DFT results

Task: estimate the ωB97M-V//ωB97X-D3(BJ) result for gaseous AlOF2 (name: difluorooxoaluminium).
Answer: contribution of oxygen 2p atomic orbitals to the molecular orbital that loses an electron on vertical ionization 93 % and root-mean-square radius of the orbital emptied on vertical ionisation 1.0 angstrom

Task: estimate the ωB97M-V//ωB97X-D3(BJ) result for gaseous WO2H(OiPr) (name: hydrido(isopropoxo)dioxotungsten).
Answer: contribution of oxygen 2p atomic orbitals to the molecular orbital that loses an electron on vertical ionization 97 % and root-mean-square radius of the orbital emptied on vertical ionisation 1.6 angstrom